VHfS₂Se₂, two-dimensional structure, uniaxially strained by -1% along a shortest lattice vector by DFT-PBE => density of states within about 0.2 eV of the Fermi energy 0.374 states/eV per atom, degree of spin polarisation around EF 75.86 %, max. atomic spin moment ms 1.407 Bohr magnetons